## V3Fe2Ga2 (space group R-3m)
r2SCAN meta-GGA results
B_0: 128 GPa

## SmCoSi3 (space group I4mm)
r2SCAN meta-GGA results
B_0: 129 GPa

## monoclinic RuAsTe (space group P2₁/c)
r2SCAN meta-GGA results
B_0: 131 GPa

## tetragonal Sc₂CoPd (space group P4/mmm)
r2SCAN meta-GGA results
B_0: 112 GPa

## tetragonal ordered Sr₀.₅Ca₀.₅RuGe (space group P4mm)
r2SCAN meta-GGA results
B_0: 58 GPa

## double perovskite Ca₂InSbO₆
r2SCAN meta-GGA results
B_0: 158 GPa

## Al2V2O7 (space group C2/c)
r2SCAN+U results
B_0: 137 GPa

## monoclinic Sc₂Ni₂Ge (space group C2/c)
r2SCAN meta-GGA results
B_0: 123 GPa

## monoclinic CuZn(SO₄)₂ (space group P2₁/c)
r2SCAN meta-GGA results
B_0: 71 GPa

## CaLaNiZn (space group Amm2)
r2SCAN meta-GGA results
B_0: 43 GPa

## LaMg5Pd2 (space group Immm)
r2SCAN meta-GGA results
B_0: 57 GPa

## Lu3Y13O24 (space group C2)
r2SCAN meta-GGA results
B_0: 152 GPa